DFT results

With r2SCAN, we obtain for Ru substituting for Ti (Ru<sub>Ti</sub>) in Cu3Au-type TiPt<sub>3</sub> (1 out of 8) a spin polarisation near the Fermi level of -13.73 %, a net spin moment of the cell of 4.498 μB and a largest spin moment on one atom of 2.630 μB.
With PBEsol, we obtain for Au substituting for Co (Au<sub>Co</sub>) in TaCoNiSi<sub>3</sub> in R3m (1 out of 4) a substitution energy of 2.35 eV.
Calculations on Pb<sub>3</sub>Se<sub>2</sub>Te(110) in P2/m (7.6 Å thin film) with PBEsol yield an ionization potential of 4.86 eV.
With r2SCAN+rVV10, we obtain for Bi substituting for Ta (Bi<sub>Ta</sub>) in L12 TaCo<sub>3</sub> (1 out of 8) a substitution energy of 3.20 eV.
Calculations on Ag<sub>4</sub>CuS<sub>2</sub>(0001) in R-3m (14.2 Å thin film) with PET-OMat-S (machine-learned potential) yield a surface energy of 0.10 J/m².
With r2SCAN, we obtain for Ta<sub>8</sub>Ni(110) in I4/mmm (20.2 Å thin film) a mean distance to the nearest neighbour of 2.762 Å, a distance between the film's outermost nuclei of 17.96 Å and a shortest distance between two atoms of 2.643 Å.
Calculations on NiZnAs in P4/nmm with r2SCAN+rVV10 yield a density of states within about 0.4 eV of the Fermi level of 0.425 states/eV per atom.
With HSE12s, we obtain for RhPt<sub>2</sub>Al<sub>4</sub>(0001) in R-3m (13.7 Å thin film) a work function of 4.26 eV.
Calculations on As substituting for Ge (As<sub>Ge</sub>) (site 1 of 4) in Zr<sub>5</sub>Ti<sub>5</sub>Ge<sub>6</sub> in Amm2 (1 out of 12) with PBEsol yield a density of states within about 0.4 eV of the Fermi level of 0.643 states/eV per atom.
With SCAN+rVV10, we obtain for neutral H in an interstitial position (H<sub>i</sub>) in In<sub>3</sub>Ga<sub>4</sub>AlAs<sub>8</sub> in Amm2 (vs. pure elements, 32 atoms/cell) (remark: doubtful: it includes the strain energy of another functional's geometry) a defect formation energy of 1.54 eV.
With r2SCAN+SOC, we obtain for Si substituting for Ga (Si<sub>Ga</sub>) (site 2 of 3) in Sr<sub>2</sub>Pt<sub>3</sub>AuGa<sub>4</sub> in C222 (1 out of 12) a density of states within about 0.4 eV of the Fermi level of 0.469 states/eV per atom.
Calculations on Mn<sub>4</sub>CuO<sub>8</sub> in C2/m with PBEsol yield a density of states within about 0.4 eV of the Fermi level of 0.436 states/eV per atom, a spin polarisation near the Fermi level of -87.30 % and a largest spin moment on one atom of 2.399 μB.
Calculations on Cu<sub>2</sub>HgSiS<sub>3</sub>Se(010) in Cm (11.6 Å thin film) with r2SCAN yield a surface energy of 0.50 J/m².
Calculations on the (10-10) surface of TaWCo4 in P-3m1 (4.0 Å film) with PBEsol yield a calculated band gap of 0.00 eV.
With r2SCAN, we obtain for La<sub>8</sub>AgCu<sub>2</sub>(110) in C2/m (14.8 Å thin film) a surface energy of 0.89 J/m².
With r2SCAN, we obtain for NbMoPt<sub>4</sub>(110) in Pmmm (6.8 Å thin film) a work function of 4.97 eV.
Calculations on Cr substituting for Mg in MgSiO3 post-perovskite in Cmcm (1 in 12) with r2SCAN yield a net spin moment of the cell of 4 μB and a largest spin moment on one atom of 3.307 μB.
Calculations on In<sub>3</sub>Al<sub>2</sub>PSb<sub>4</sub>(11-20) in R3m (8.8 Å thin film) with PBEsol yield an electron affinity of 4.02 eV.
Calculations on Zr<sub>3</sub>S<sub>5</sub>Te in R3 with PET-OMat-S+D3(BJ) (machine-learned potential) yield a shear modulus (Hill average) of 25.54 GPa, a Young's modulus (Hill average) of 61.44 GPa, an elastic constant C11 of 117.2 GPa, an elastic constant C12 of 21.17 GPa, an elastic constant C13 of 9.43 GPa and an elastic constant C33 of 39.85 GPa.
Calculations on a neutral Sr vacancy in SrMg2Pd in Cmcm (32-atom cell, from the pure elements) with r2SCAN+D3(BJ)-ATM+SOC (remark: doubtful: it includes the strain energy of another functional's geometry) yield a defect formation energy of 2.40 eV.
With HSE06, we obtain for Cd substituting for Al (Cd<sub>Al</sub>) (next to 2 As and 2 Sb) in GaAl<sub>3</sub>As<sub>3</sub>Sb in Amm2 (1 out of 12) a calculated widest gap near the Fermi level of 0.246 eV and a calculated gap between filled and empty levels of 0.000 eV.
With r2SCAN, we obtain for Hf substituting for Sc (Hf<sub>Sc</sub>) in wolframite-type ScNbO<sub>4</sub> in P2/c (1 out of 4) (remark: doubtful) a substitution energy of 1.17 eV.
Calculations on TaNb<sub>2</sub>(001) in I4/mmm (14.8 Å thin film) with HSE06 yield a calculated band gap of 0.00 eV.
With r2SCAN+rVV10, we obtain for a (110) film of TiRu (about 9 Å thick, with Al for the outermost Ti) a work function of 4.71 eV.